Calculated properties

crystal & symmetry & system & method & remark & ΔE_f [eV] \\
\hline
spinel magnesium thioaluminate & - & Al_Mg⁰ defect, 28-atom supercell, referenced to the pure elements & GGA-PBE & doubtful: it includes the strain energy of another functional's geometry & 1.71 \\
In5Bi & R-3m & V_In⁰ defect (10-fold site), 24-atom supercell, Bi-rich conditions & vdW-DF-cx & doubtful: it includes the strain energy of another functional's geometry & 0.78 \\